Bromine at the oxygen position (site 1 of 2) in tavorite-type FeSO$_{4}$F (space group C2/c, no. 15) (1 in 16) was studied in HSE06 (remark: not the ground state), where its calculated widest band gap in the vicinity of the Fermi level equals 2.596 eV, its calculated energy separation between the highest filled and lowest empty states equals 0.243 eV, its M$_{tot}$ per cell equals 19 μ_B and its largest local spin magnetic moment μ$_{spin}$ equals 4.210 μ_B. Within PBEsol0, a neutral oxygen vacancy (4-fold site) in K1 O8 S2 V1 (space group R-3, no. 148) (36-atom cell) (remark: doubtful) is found to have a calculated widest band gap in the vicinity of the Fermi level of 3.918 eV.